Relaxed structures from a DFT study of an As vacancy near the interface of pseudomorphic Al0.25Ga0.75As on GaAs(001)

They can include metastable forms and reference structures, such as a clean host or a free molecule. Learned potentials proposed many of the starting structures, and made any amorphous part.

A periodic cell (Al12As95Ga84, charge -4, net moment 1 μB), relaxed in r2SCAN:
191
Lattice="11.3359 0 0 0 11.3359 0 0 0 34.0223" pbc="T T T"
As 1.396 1.398 0.688
As 7.064 1.397 0.689
As 4.235 4.236 0.692
As 9.903 4.236 0.691
As 1.396 7.064 0.69
As 7.064 7.066 0.689
As 4.235 9.903 0.691
As 9.902 9.904 0.693
Ga 5.665 2.83 2.111
Ga 11.333 2.831 2.111
Ga 2.829 5.665 2.112
Ga 8.498 5.666 2.111
Ga 5.665 8.498 2.111
Ga 11.333 8.498 2.112
Ga 2.829 11.334 2.111
Ga 8.496 11.334 2.112
As 4.248 1.414 3.535
As 9.916 1.415 3.535
As 1.414 4.25 3.535
As 7.082 4.25 3.535
As 4.249 7.082 3.535
As 9.917 7.083 3.536
As 1.414 9.917 3.535
As 7.082 9.917 3.535
Ga 0.011 0.012 4.956
Ga 5.679 0.012 4.956
Ga 2.847 2.847 4.955
Ga 8.514 2.847 4.956
Ga 0.012 5.681 4.957
Ga 5.68 5.68 4.957
Ga 2.847 8.514 4.955
Ga 8.516 8.516 4.957
As 1.429 1.431 6.373
As 7.097 1.43 6.375
As 4.264 4.264 6.377
As 9.932 4.264 6.375
As 1.432 7.098 6.376
As 7.098 7.099 6.373
As 4.265 9.931 6.375
As 9.932 9.934 6.378
Ga 2.858 0.025 7.797
Ga 8.526 0.027 7.804
Ga 0.025 2.859 7.801
Ga 5.693 2.858 7.802
Ga 2.86 5.692 7.804
Ga 8.529 5.695 7.799
Ga 0.028 8.529 7.802
Ga 5.694 8.527 7.801
As 4.274 1.44 9.212
As 9.944 1.445 9.216
As 1.442 4.276 9.216
As 7.112 4.278 9.212
As 4.28 7.11 9.216
As 9.947 7.113 9.211
As 1.447 9.948 9.215
As 7.11 9.944 9.216
Ga 0.033 0.034 10.648
Ga 5.694 0.029 10.647
Ga 2.863 2.859 10.647
Ga 8.536 2.873 10.649
Ga 0.035 5.705 10.647
Ga 5.707 5.701 10.649
Ga 2.869 8.534 10.648
Ga 8.54 8.537 10.647
As 7.115 1.448 12.045
As 4.284 4.28 12.046
As 1.444 1.45 12.062
As 9.951 4.296 12.056
As 1.449 7.124 12.054
As 7.13 7.116 12.057
As 4.285 9.945 12.063
As 9.96 9.949 12.054
Ga 2.843 0.008 13.499
Ga 8.541 0.04 13.48
Ga 0.033 2.886 13.496
Ga 5.701 2.865 13.482
Ga 2.876 5.705 13.48
Ga 8.56 5.725 13.514
Ga 0.038 8.538 13.51
Ga 5.721 8.535 13.497
As 4.275 1.44 14.869
As 9.948 1.462 14.881
As 1.441 4.323 14.889
As 7.123 4.287 14.882
As 4.295 7.114 14.882
As 9.969 7.134 14.934
As 1.44 9.942 14.927
As 7.162 9.94 14.889
Ga 5.707 0.011 16.277
Ga 2.847 2.87 16.283
Ga 8.541 2.88 16.324
Ga 5.718 5.707 16.322
Ga 0.12 5.79 16.407
Ga 2.822 8.439 16.362
Ga 8.628 8.62 16.413
Ga 11.274 11.326 16.359
As 1.434 1.448 17.66
As 7.095 1.441 17.693
As 4.281 4.263 17.691
As 9.958 4.313 17.719
As 7.152 7.116 17.721
As 4.295 9.929 17.655
As 1.353 7.27 17.898
As 10.112 9.859 17.898
Ga 2.811 5.707 19.035
Ga 8.537 11.303 19.037
Ga 0.014 2.84 19.112
Ga 5.672 2.839 19.124
Ga 5.678 8.506 19.114
Ga 2.779 11.264 19.061
Ga 8.607 5.764 19.214
As 10.087 7.258 20.438
As 4.226 1.392 20.485
As 9.845 1.458 20.507
As 1.416 4.273 20.524
As 7.099 4.275 20.512
As 4.282 7.023 20.51
As 7.103 9.915 20.529
Ga 1.434 9.983 20.59
Ga 2.745 8.403 21.821
Ga 2.794 2.795 21.904
Ga 8.455 2.84 21.933
Al 5.658 5.628 21.929
Al 11.249 5.699 21.882
Ga 8.527 8.403 21.885
Al 5.627 11.299 21.905
Al 11.175 11.283 21.877
As 1.347 1.353 23.306
As 7.039 1.384 23.348
As 4.215 4.214 23.349
As 4.193 9.852 23.302
As 9.902 4.233 23.352
As 1.392 7.011 23.362
As 7.05 7.059 23.357
As 9.83 9.887 23.383
Ga 11.306 2.788 24.741
Ga 5.615 8.477 24.74
Ga 11.312 8.471 24.725
Ga 2.793 11.288 24.708
Ga 5.628 2.799 24.754
Ga 2.784 5.614 24.768
Ga 8.471 5.64 24.752
Ga 8.434 11.292 24.778
As 4.201 1.37 26.175
As 9.877 1.38 26.189
As 1.376 4.194 26.208
As 7.05 4.218 26.19
As 4.211 7.046 26.189
As 9.891 7.058 26.186
As 1.383 9.887 26.18
As 7.02 9.878 26.213
Ga 2.797 2.783 27.602
Ga 8.468 2.802 27.597
Al 5.632 5.636 27.593
Al 11.298 5.633 27.592
Ga 2.795 8.468 27.59
Ga 8.467 8.467 27.595
Al 5.613 11.303 27.601
Al 11.3 11.299 27.587
As 1.376 1.371 29.034
As 7.042 1.381 29.025
As 4.218 4.216 29.024
As 9.885 4.222 29.03
As 1.377 7.048 29.026
As 7.048 7.047 29.029
As 4.207 9.886 29.035
As 9.887 9.888 29.026
Ga 5.639 2.808 30.441
Ga 11.307 2.806 30.44
Ga 2.805 5.639 30.436
Ga 8.472 5.641 30.444
Ga 5.638 8.475 30.44
Ga 11.306 8.473 30.44
Ga 8.471 11.309 30.437
Ga 2.799 11.304 30.45
As 4.222 1.39 31.875
As 9.889 1.389 31.873
As 1.389 4.224 31.873
As 7.056 4.224 31.876
As 4.223 7.056 31.873
As 9.891 7.058 31.876
As 1.384 9.888 31.88
As 7.056 9.893 31.873
Ga 2.815 2.817 33.29
Ga 8.483 2.816 33.29
Al 5.647 5.649 33.286
Al 11.316 5.649 33.286
Ga 2.815 8.481 33.291
Ga 8.482 8.486 33.29
Al 5.648 11.317 33.286
Al 11.312 11.317 33.287

A periodic cell (Al12As95Ga84, charge -4, net moment 1 μB), relaxed in r2SCAN:
191
Lattice="11.3359 0 0 0 11.3359 0 0 0 34.0223" pbc="T T T"
As 1.422 1.425 0.691
As 7.09 1.423 0.69
As 4.261 4.262 0.69
As 9.929 4.262 0.69
As 1.423 7.091 0.689
As 7.09 7.091 0.69
As 4.263 9.93 0.691
As 9.929 9.931 0.689
Ga 2.837 0.003 2.111
Ga 8.504 0.003 2.111
Ga 0.002 2.838 2.112
Ga 5.67 2.837 2.111
Ga 2.836 5.671 2.111
Ga 8.505 5.672 2.111
Ga 0.003 8.506 2.11
Ga 5.671 8.505 2.112
As 4.252 1.418 3.537
As 9.92 1.418 3.535
As 1.417 4.253 3.536
As 7.085 4.253 3.536
As 4.253 7.085 3.535
As 9.921 7.086 3.535
As 1.418 9.921 3.536
As 7.085 9.921 3.536
Ga 2.827 2.828 4.957
Ga 8.497 2.829 4.957
Ga 5.663 5.663 4.957
Ga 11.331 5.663 4.956
Ga 2.83 8.497 4.956
Ga 8.497 8.497 4.956
Ga 5.662 11.33 4.957
Ga 11.33 11.332 4.956
As 1.408 1.41 6.378
As 7.078 1.409 6.375
As 4.244 4.244 6.375
As 9.912 4.245 6.376
As 1.411 7.077 6.374
As 7.079 7.078 6.376
As 4.244 9.91 6.378
As 9.911 9.913 6.374
Ga 5.654 2.82 7.799
Ga 11.323 2.824 7.804
Ga 2.823 5.656 7.801
Ga 8.491 5.657 7.802
Ga 5.658 8.489 7.804
Ga 11.325 8.491 7.797
Ga 2.82 11.322 7.801
Ga 8.49 11.325 7.801
As 4.236 1.401 9.211
As 9.903 1.404 9.215
As 1.405 4.239 9.215
As 7.071 4.236 9.211
As 4.239 7.069 9.215
As 9.909 7.074 9.211
As 1.401 9.902 9.213
As 7.073 9.906 9.215
Ga 2.814 2.81 10.648
Ga 8.477 2.814 10.649
Ga 5.649 5.642 10.648
Ga 11.321 5.656 10.647
Ga 2.816 8.481 10.648
Ga 8.491 8.487 10.647
Ga 5.644 11.315 10.647
Ga 11.316 11.317 10.647
As 9.9 4.233 12.046
As 7.069 7.065 12.046
As 1.399 1.389 12.054
As 7.053 1.398 12.056
As 4.233 4.219 12.057
As 1.404 7.064 12.063
As 4.224 9.899 12.055
As 9.899 9.905 12.062
Ga 5.623 2.788 13.514
Ga 11.307 2.806 13.48
Ga 2.813 5.627 13.497
Ga 8.482 5.647 13.482
Ga 0.004 8.505 13.499
Ga 5.642 8.471 13.48
Ga 2.809 11.31 13.511
Ga 8.462 11.314 13.495
As 4.213 1.378 14.934
As 9.885 1.398 14.881
As 1.407 4.185 14.888
As 7.059 4.223 14.882
As 4.232 7.051 14.882
As 9.906 7.071 14.868
As 1.404 9.906 14.926
As 7.024 9.905 14.888
Ga 8.464 2.803 16.325
Ga 5.636 5.626 16.322
Ga 11.332 5.636 16.276
Ga 8.474 8.497 16.282
Ga 0.018 0.07 16.359
Ga 2.723 2.716 16.412
Ga 2.905 8.523 16.362
Ga 5.555 11.224 16.405
As 7.029 1.384 17.718
As 4.226 4.19 17.72
As 9.901 4.248 17.693
As 1.413 7.047 17.655
As 7.079 7.062 17.691
As 9.894 9.908 17.66
As 1.484 1.231 17.898
As 4.074 9.991 17.896
Ga 0.035 2.801 19.037
Ga 5.631 8.528 19.035
Ga 2.832 5.66 19.114
Ga 8.498 5.665 19.124
Ga 0.073 8.557 19.062
Ga 8.498 11.324 19.112
Ga 5.572 2.729 19.213
As 4.074 1.247 20.434
As 9.879 1.491 20.507
As 1.42 4.233 20.528
As 7.06 4.235 20.512
As 4.313 7.055 20.509
As 9.943 7.109 20.485
As 7.063 9.92 20.524
Ga 1.351 9.897 20.595
Ga 2.928 8.584 21.825
Al 5.632 0.083 21.881
Al 0.048 0.156 21.879
Ga 2.929 2.805 21.884
Ga 8.492 2.876 21.933
Al 0.033 5.704 21.905
Al 5.703 5.673 21.928
Ga 8.537 8.538 21.904
As 9.947 4.29 23.348
As 1.477 7.135 23.305
As 7.117 7.115 23.348
As 9.976 9.983 23.308
As 7.097 1.428 23.352
As 1.443 1.5 23.383
As 4.271 4.281 23.357
As 4.32 9.938 23.362
Ga 2.856 0.015 24.724
Ga 8.538 0.02 24.742
Ga 2.85 5.71 24.741
Ga 0.038 8.534 24.709
Ga 0.035 2.893 24.778
Ga 5.687 2.856 24.751
Ga 8.528 5.699 24.754
Ga 5.713 8.543 24.769
As 4.267 1.434 26.186
As 9.945 1.448 26.189
As 1.448 4.305 26.214
As 7.107 4.275 26.19
As 4.279 7.114 26.188
As 9.955 7.124 26.176
As 1.439 9.942 26.179
As 7.131 9.948 26.208
Al 0.024 0.023 27.587
Al 5.69 0.024 27.592
Ga 2.857 2.855 27.595
Ga 8.522 2.855 27.597
Al 0.02 5.71 27.601
Al 5.687 5.691 27.592
Ga 2.856 8.528 27.59
Ga 8.54 8.526 27.603
As 1.434 1.435 29.026
As 7.1 1.437 29.03
As 4.275 4.274 29.029
As 9.941 4.28 29.025
As 1.436 7.114 29.035
As 7.106 7.103 29.024
As 4.274 9.945 29.026
As 9.951 9.946 29.034
Ga 2.851 0.019 30.44
Ga 8.519 0.018 30.44
Ga 0.016 2.854 30.436
Ga 5.684 2.853 30.444
Ga 2.85 5.687 30.44
Ga 8.517 5.686 30.441
Ga 5.686 8.52 30.436
Ga 0.021 8.526 30.45
As 4.266 1.434 31.876
As 9.934 1.435 31.873
As 1.431 4.267 31.873
As 7.1 4.268 31.877
As 4.268 7.102 31.873
As 9.934 7.102 31.875
As 1.436 9.94 31.881
As 7.1 9.935 31.873
Al 0.009 0.014 33.287
Al 5.678 0.01 33.286
Ga 2.842 2.845 33.29
Ga 8.512 2.844 33.29
Al 0.009 5.679 33.285
Al 5.677 5.679 33.286
Ga 2.846 8.512 33.291
Ga 8.511 8.513 33.29

A periodic cell (Al12As95Ga84, charge -3), relaxed in r2SCAN:
191
Lattice="11.3359 0 0 0 11.3359 0 0 0 34.0223" pbc="T T T"
As 1.406 1.408 0.693
As 7.074 1.407 0.693
As 4.245 4.247 0.693
As 9.914 4.247 0.693
As 1.407 7.074 0.694
As 7.074 7.076 0.693
As 4.246 9.914 0.692
As 9.912 9.915 0.694
Ga 5.665 2.832 2.115
Ga 11.333 2.832 2.115
Ga 2.831 5.665 2.115
Ga 8.499 5.666 2.115
Ga 5.665 8.5 2.115
Ga 11.333 8.5 2.115
Ga 2.831 11.334 2.114
Ga 8.498 11.334 2.115
As 4.25 1.416 3.533
As 9.918 1.416 3.533
As 1.415 4.251 3.534
As 7.083 4.251 3.533
As 4.25 7.083 3.533
As 9.918 7.084 3.534
As 1.415 9.919 3.533
As 7.083 9.919 3.534
Ga 0.003 0.005 4.958
Ga 5.672 0.004 4.958
Ga 2.838 2.838 4.957
Ga 8.506 2.838 4.958
Ga 0.005 5.673 4.959
Ga 5.672 5.672 4.958
Ga 2.838 8.505 4.957
Ga 8.506 8.507 4.958
As 1.422 1.423 6.37
As 7.09 1.423 6.371
As 4.256 4.256 6.371
As 9.925 4.257 6.37
As 1.424 7.091 6.372
As 7.091 7.091 6.37
As 4.257 9.924 6.369
As 9.924 9.926 6.372
Ga 2.844 0.01 7.798
Ga 8.511 0.012 7.805
Ga 0.01 2.845 7.802
Ga 5.678 2.844 7.803
Ga 2.846 5.677 7.804
Ga 8.514 5.68 7.801
Ga 0.013 8.515 7.802
Ga 5.679 8.512 7.802
As 4.26 1.426 9.207
As 9.93 1.431 9.211
As 1.429 4.262 9.211
As 7.098 4.264 9.207
As 4.266 7.096 9.211
As 9.933 7.099 9.206
As 1.432 9.934 9.209
As 7.096 9.93 9.211
Ga 0.017 0.018 10.647
Ga 5.678 0.013 10.647
Ga 2.848 2.843 10.647
Ga 8.52 2.857 10.648
Ga 0.02 5.69 10.646
Ga 5.692 5.686 10.648
Ga 2.853 8.518 10.647
Ga 8.524 8.521 10.647
As 7.101 1.434 12.04
As 4.27 4.266 12.04
As 9.936 4.281 12.05
As 1.435 7.109 12.049
As 9.945 9.935 12.048
As 1.429 1.435 12.056
As 7.115 7.101 12.051
As 4.27 9.931 12.056
Ga 8.528 0.028 13.479
Ga 0.02 2.872 13.494
Ga 5.688 2.853 13.481
Ga 2.863 5.692 13.479
Ga 8.546 5.711 13.512
Ga 0.024 8.525 13.509
Ga 5.707 8.522 13.495
Ga 2.83 11.331 13.498
As 4.263 1.429 14.865
As 9.936 1.45 14.877
As 1.429 4.309 14.884
As 7.111 4.275 14.878
As 4.283 7.103 14.878
As 9.956 7.121 14.929
As 1.429 9.93 14.922
As 7.148 9.928 14.884
Ga 5.699 0.003 16.276
Ga 2.838 2.861 16.282
Ga 8.532 2.872 16.324
Ga 5.709 5.699 16.321
Ga 0.111 5.779 16.403
Ga 2.812 8.43 16.361
Ga 8.617 8.612 16.409
Ga 11.265 11.317 16.358
As 1.427 1.44 17.658
As 7.087 1.434 17.691
As 4.273 4.256 17.689
As 9.951 4.306 17.716
As 7.145 7.109 17.718
As 4.288 9.922 17.653
As 1.343 7.261 17.893
As 10.102 9.849 17.893
Ga 2.807 5.705 19.034
Ga 8.534 11.3 19.036
Ga 0.011 2.838 19.111
Ga 5.671 2.838 19.123
Ga 5.676 8.504 19.113
Ga 2.78 11.263 19.06
Ga 8.607 5.764 19.211
As 10.09 7.262 20.433
As 4.227 1.393 20.485
As 9.844 1.456 20.507
As 1.416 4.272 20.523
As 7.101 4.276 20.511
As 4.281 7.022 20.509
As 7.103 9.915 20.528
Ga 1.445 9.992 20.602
Ga 2.756 8.409 21.827
Ga 2.8 2.8 21.904
Ga 8.461 2.846 21.932
Al 5.664 5.633 21.928
Al 11.254 5.706 21.88
Ga 8.532 8.408 21.883
Al 5.633 11.305 21.906
Al 11.181 11.292 21.882
As 1.354 1.362 23.311
As 4.203 9.861 23.309
As 7.047 1.391 23.35
As 4.222 4.221 23.351
As 9.909 4.241 23.353
As 1.399 7.018 23.364
As 7.057 7.066 23.358
As 9.837 9.893 23.385
Ga 11.317 2.801 24.742
Ga 5.628 8.487 24.741
Ga 11.323 8.482 24.725
Ga 2.804 11.299 24.71
Ga 5.638 2.809 24.754
Ga 2.794 5.624 24.768
Ga 8.482 5.651 24.751
Ga 8.444 11.303 24.778
As 4.213 1.383 26.181
As 9.889 1.393 26.193
As 1.389 4.207 26.212
As 7.062 4.23 26.194
As 4.223 7.058 26.192
As 9.903 7.07 26.19
As 1.395 9.899 26.184
As 7.034 9.89 26.218
Ga 2.811 2.798 27.603
Ga 8.482 2.816 27.598
Al 11.313 5.648 27.593
Al 5.647 5.651 27.593
Ga 2.81 8.482 27.591
Ga 8.482 8.481 27.597
Al 5.628 11.317 27.603
Al 11.315 11.315 27.588
As 1.391 1.387 29.039
As 7.058 1.397 29.03
As 4.234 4.232 29.029
As 9.901 4.237 29.035
As 1.393 7.064 29.032
As 7.063 7.063 29.034
As 4.223 9.902 29.04
As 9.903 9.904 29.032
Ga 5.652 2.821 30.443
Ga 11.319 2.819 30.442
Ga 2.818 5.652 30.439
Ga 8.485 5.654 30.445
Ga 5.651 8.488 30.442
Ga 11.319 8.487 30.443
Ga 8.484 11.322 30.439
Ga 2.812 11.316 30.452
As 4.235 1.404 31.877
As 9.902 1.404 31.876
As 1.403 4.238 31.876
As 7.07 4.237 31.88
As 4.236 7.071 31.876
As 9.904 7.072 31.879
As 1.398 9.902 31.884
As 7.071 9.906 31.876
Ga 2.824 2.826 33.292
Ga 8.492 2.825 33.293
Al 5.658 5.66 33.288
Al 11.327 5.66 33.287
Ga 2.825 8.491 33.294
Ga 8.492 8.494 33.293
Al 5.658 11.328 33.287
Al 11.323 11.328 33.289

A periodic cell (Al12As95Ga84, charge -3), relaxed in r2SCAN:
191
Lattice="11.3359 0 0 0 11.3359 0 0 0 34.0223" pbc="T T T"
As 1.422 1.424 0.694
As 7.09 1.423 0.693
As 4.26 4.262 0.693
As 9.929 4.262 0.693
As 1.422 7.091 0.692
As 7.09 7.091 0.693
As 4.262 9.93 0.694
As 9.928 9.93 0.692
Ga 2.836 0.003 2.115
Ga 8.504 0.003 2.115
Ga 0.002 2.838 2.115
Ga 5.67 2.837 2.115
Ga 2.836 5.671 2.115
Ga 8.504 5.671 2.115
Ga 0.002 8.505 2.114
Ga 5.671 8.505 2.115
As 4.252 1.417 3.534
As 9.92 1.418 3.533
As 1.417 4.252 3.533
As 7.085 4.253 3.533
As 4.253 7.085 3.533
As 9.92 7.086 3.533
As 1.417 9.921 3.533
As 7.085 9.92 3.533
Ga 2.828 2.829 4.958
Ga 8.497 2.83 4.958
Ga 5.664 5.664 4.958
Ga 11.332 5.664 4.958
Ga 2.83 8.497 4.957
Ga 8.498 8.498 4.957
Ga 5.663 11.331 4.959
Ga 11.331 11.333 4.958
As 1.409 1.411 6.372
As 7.079 1.411 6.37
As 4.245 4.245 6.37
As 9.913 4.246 6.371
As 1.412 7.078 6.369
As 7.08 7.079 6.371
As 4.245 9.911 6.372
As 9.912 9.914 6.369
Ga 5.655 2.821 7.8
Ga 11.324 2.824 7.805
Ga 2.823 5.656 7.802
Ga 8.491 5.657 7.803
Ga 5.658 8.489 7.804
Ga 11.326 8.492 7.798
Ga 2.821 11.322 7.802
Ga 8.491 11.325 7.802
As 4.236 1.402 9.206
As 9.904 1.405 9.211
As 1.405 4.239 9.211
As 7.071 4.237 9.206
As 4.239 7.07 9.211
As 9.91 7.075 9.207
As 1.402 9.903 9.209
As 7.074 9.907 9.211
Ga 2.815 2.811 10.647
Ga 8.478 2.815 10.648
Ga 5.65 5.643 10.648
Ga 11.322 5.657 10.646
Ga 2.817 8.482 10.647
Ga 8.492 8.488 10.647
Ga 5.646 11.316 10.646
Ga 11.318 11.318 10.647
As 1.4 1.39 12.048
As 7.054 1.399 12.05
As 9.901 4.235 12.04
As 7.07 7.066 12.04
As 4.226 9.901 12.049
As 4.234 4.22 12.05
As 1.405 7.065 12.056
As 9.901 9.906 12.056
Ga 5.624 2.789 13.512
Ga 11.308 2.807 13.478
Ga 2.814 5.628 13.495
Ga 8.483 5.647 13.481
Ga 0.005 8.505 13.498
Ga 5.643 8.472 13.479
Ga 2.811 11.311 13.509
Ga 8.463 11.315 13.493
As 4.214 1.379 14.93
As 9.885 1.399 14.877
As 1.407 4.187 14.883
As 7.06 4.224 14.878
As 4.233 7.052 14.878
As 9.907 7.072 14.865
As 1.405 9.906 14.922
As 7.026 9.906 14.883
Ga 8.464 2.803 16.324
Ga 5.637 5.626 16.321
Ga 11.333 5.636 16.275
Ga 8.474 8.497 16.282
Ga 0.018 0.071 16.357
Ga 2.724 2.718 16.41
Ga 2.905 8.523 16.361
Ga 5.557 11.224 16.403
As 7.03 1.384 17.716
As 4.227 4.19 17.718
As 9.902 4.248 17.691
As 1.414 7.048 17.653
As 7.079 7.062 17.689
As 9.895 9.909 17.658
As 1.486 1.233 17.893
As 4.075 9.992 17.892
Ga 0.036 2.801 19.036
Ga 5.631 8.529 19.034
Ga 2.832 5.66 19.113
Ga 8.498 5.665 19.123
Ga 0.073 8.557 19.059
Ga 8.499 11.324 19.111
Ga 5.572 2.728 19.212
As 4.074 1.246 20.433
As 9.88 1.492 20.507
As 1.421 4.233 20.528
As 7.06 4.235 20.511
As 4.314 7.056 20.509
As 9.944 7.109 20.485
As 7.064 9.92 20.523
Ga 1.344 9.892 20.602
Ga 2.928 8.582 21.827
Al 5.631 0.083 21.88
Al 0.045 0.155 21.882
Ga 2.929 2.804 21.883
Ga 8.491 2.875 21.932
Al 0.032 5.703 21.905
Al 5.703 5.673 21.928
Ga 8.536 8.537 21.904
As 1.476 7.133 23.308
As 9.974 9.982 23.311
As 7.096 1.427 23.353
As 1.443 1.5 23.385
As 4.271 4.279 23.358
As 9.946 4.29 23.35
As 7.116 7.114 23.351
As 4.319 9.938 23.364
Ga 2.855 0.014 24.725
Ga 8.536 0.019 24.743
Ga 2.85 5.709 24.741
Ga 0.038 8.533 24.71
Ga 0.034 2.893 24.778
Ga 5.686 2.855 24.751
Ga 8.528 5.698 24.754
Ga 5.713 8.542 24.768
As 4.266 1.433 26.19
As 9.944 1.447 26.193
As 1.447 4.303 26.218
As 7.107 4.274 26.194
As 4.278 7.114 26.192
As 9.954 7.123 26.18
As 1.438 9.942 26.184
As 7.129 9.948 26.213
Al 0.023 0.022 27.588
Al 5.689 0.024 27.594
Ga 2.856 2.854 27.597
Ga 8.521 2.854 27.598
Al 0.02 5.709 27.603
Al 5.686 5.69 27.593
Ga 2.855 8.527 27.591
Ga 8.539 8.525 27.603
As 1.433 1.434 29.032
As 7.099 1.436 29.035
As 4.274 4.274 29.034
As 9.94 4.279 29.03
As 1.435 7.114 29.04
As 7.105 7.102 29.029
As 4.273 9.944 29.032
As 9.95 9.946 29.039
Ga 2.85 0.018 30.443
Ga 8.518 0.017 30.442
Ga 0.015 2.852 30.439
Ga 5.683 2.852 30.445
Ga 2.849 5.685 30.442
Ga 8.516 5.684 30.443
Ga 5.684 8.518 30.439
Ga 0.021 8.525 30.452
As 4.264 1.433 31.879
As 9.932 1.434 31.876
As 1.43 4.266 31.876
As 7.099 4.266 31.879
As 4.266 7.1 31.876
As 9.932 7.101 31.877
As 1.435 9.938 31.884
As 7.099 9.933 31.876
Al 0.008 0.013 33.289
Al 5.677 0.009 33.287
Ga 2.842 2.845 33.293
Ga 8.511 2.844 33.293
Al 0.008 5.678 33.287
Al 5.676 5.678 33.288
Ga 2.846 8.512 33.294
Ga 8.51 8.512 33.292

A periodic cell (Al12As95Ga84, charge -2, net moment 1 μB), relaxed in r2SCAN:
191
Lattice="11.3359 0 0 0 11.3359 0 0 0 34.0223" pbc="T T T"
As 1.405 1.405 0.693
As 7.073 1.405 0.694
As 4.244 4.245 0.694
As 9.912 4.245 0.694
As 1.405 7.072 0.696
As 7.073 7.074 0.694
As 4.244 9.912 0.693
As 9.912 9.913 0.695
Ga 5.665 2.832 2.117
Ga 11.333 2.832 2.117
Ga 2.832 5.665 2.117
Ga 8.5 5.666 2.117
Ga 5.665 8.5 2.117
Ga 11.333 8.5 2.117
Ga 2.831 11.333 2.116
Ga 8.499 11.334 2.117
As 4.25 1.417 3.534
As 9.918 1.417 3.534
As 1.416 4.252 3.535
As 7.083 4.252 3.535
As 4.251 7.084 3.534
As 9.919 7.085 3.536
As 1.416 9.92 3.535
As 7.084 9.92 3.535
Ga 0.005 0.007 4.958
Ga 5.674 0.007 4.958
Ga 2.84 2.841 4.958
Ga 8.507 2.841 4.958
Ga 0.007 5.676 4.96
Ga 5.674 5.675 4.959
Ga 2.84 8.508 4.958
Ga 8.508 8.51 4.959
As 1.424 1.427 6.371
As 7.092 1.427 6.373
As 4.258 4.26 6.373
As 9.926 4.261 6.372
As 1.426 7.095 6.375
As 7.092 7.095 6.372
As 4.259 9.928 6.371
As 9.927 9.93 6.375
Ga 2.847 0.016 7.796
Ga 8.515 0.017 7.803
Ga 5.681 2.85 7.802
Ga 0.013 2.851 7.8
Ga 2.849 5.683 7.803
Ga 8.517 5.685 7.799
Ga 0.017 8.521 7.803
Ga 5.682 8.518 7.8
As 4.263 1.433 9.209
As 9.934 1.438 9.212
As 1.431 4.268 9.211
As 7.101 4.271 9.21
As 4.269 7.103 9.212
As 9.935 7.105 9.208
As 1.437 9.942 9.213
As 7.099 9.936 9.212
Ga 0.022 0.029 10.645
Ga 5.683 0.021 10.642
Ga 2.852 2.853 10.642
Ga 8.525 2.864 10.644
Ga 0.023 5.697 10.642
Ga 5.695 5.695 10.644
Ga 2.86 8.528 10.645
Ga 8.527 8.528 10.643
As 7.106 1.442 12.04
As 4.272 4.276 12.04
As 1.438 7.119 12.046
As 9.949 9.944 12.047
As 1.434 1.45 12.06
As 9.94 4.289 12.052
As 7.118 7.11 12.054
As 4.279 9.94 12.059
Ga 2.841 0.011 13.488
Ga 8.534 0.035 13.47
Ga 0.026 2.888 13.496
Ga 5.694 2.864 13.471
Ga 2.865 5.705 13.471
Ga 8.548 5.717 13.506
Ga 0.029 8.535 13.499
Ga 5.717 8.533 13.496
As 4.272 1.444 14.862
As 9.938 1.459 14.876
As 1.431 4.337 14.893
As 7.114 4.283 14.88
As 4.287 7.111 14.878
As 9.959 7.131 14.925
As 1.437 9.943 14.911
As 7.164 9.937 14.893
Ga 5.713 0.022 16.265
Ga 2.851 2.886 16.267
Ga 8.537 2.88 16.317
Ga 5.713 5.709 16.315
Ga 2.825 8.456 16.343
Ga 11.281 11.331 16.337
Ga 0.097 5.802 16.41
Ga 8.628 8.603 16.412
As 1.429 1.468 17.633
As 4.302 9.935 17.64
As 7.099 1.442 17.693
As 4.276 4.273 17.692
As 9.949 4.313 17.719
As 7.143 7.113 17.723
As 1.367 7.286 17.896
As 10.115 9.874 17.89
Ga 2.779 11.291 19.009
Ga 0.021 2.849 19.1
Ga 5.663 2.834 19.12
Ga 2.808 5.71 19.054
Ga 5.679 8.52 19.107
Ga 8.534 11.303 19.05
Ga 8.596 5.757 19.21
As 10.082 7.251 20.428
Ga 1.413 9.896 20.428
As 4.214 1.383 20.476
As 9.883 1.432 20.5
As 1.414 4.273 20.527
As 7.094 4.264 20.51
As 4.26 7.056 20.51
As 7.106 9.913 20.531
Ga 2.8 2.797 21.898
Ga 8.465 2.824 21.943
Al 5.652 5.634 21.94
Al 11.236 5.691 21.877
Ga 2.717 8.391 21.902
Ga 8.526 8.392 21.879
Al 5.624 11.298 21.896
Al 11.201 11.262 21.917
As 1.368 1.345 23.303
As 7.039 1.376 23.345
As 4.218 4.211 23.349
As 4.185 9.864 23.303
As 9.901 4.228 23.353
As 1.364 6.993 23.386
As 7.054 7.058 23.357
As 9.84 9.866 23.382
Ga 11.304 2.782 24.741
Ga 5.617 8.47 24.741
Ga 2.802 11.294 24.732
Ga 5.638 2.802 24.76
Ga 2.798 5.609 24.781
Ga 8.474 5.639 24.76
Ga 11.311 8.469 24.759
Ga 8.445 11.298 24.777
As 4.214 1.379 26.183
As 9.884 1.381 26.192
As 1.382 4.189 26.203
As 7.058 4.22 26.196
As 4.217 7.051 26.194
As 9.89 7.055 26.2
As 1.392 9.89 26.192
As 7.028 9.88 26.203
Ga 2.808 2.791 27.612
Ga 8.479 2.807 27.606
Al 5.643 5.643 27.6
Al 11.309 5.633 27.598
Ga 2.806 8.474 27.604
Ga 8.47 8.473 27.604
Al 5.629 11.309 27.604
Al 11.31 11.307 27.598
As 1.387 1.38 29.04
As 7.055 1.388 29.03
As 4.23 4.226 29.03
As 9.898 4.228 29.037
As 1.388 7.052 29.03
As 7.056 7.055 29.037
As 4.224 9.895 29.039
As 9.895 9.896 29.03
Ga 5.649 2.814 30.447
Ga 11.317 2.813 30.45
Ga 2.815 5.646 30.445
Ga 5.648 8.482 30.45
Ga 11.314 8.479 30.445
Ga 8.482 11.316 30.446
Ga 8.483 5.647 30.45
Ga 2.811 11.311 30.456
As 4.233 1.399 31.878
As 9.9 1.399 31.878
As 1.401 4.233 31.878
As 7.067 4.232 31.879
As 4.232 7.066 31.878
As 9.901 7.067 31.879
As 1.396 9.896 31.881
As 7.068 9.901 31.878
Ga 2.824 2.823 33.297
Ga 8.491 2.822 33.297
Al 5.657 5.657 33.291
Al 11.326 5.657 33.291
Ga 2.822 8.488 33.298
Ga 8.491 8.491 33.297
Al 5.657 11.325 33.29
Al 11.323 11.324 33.291
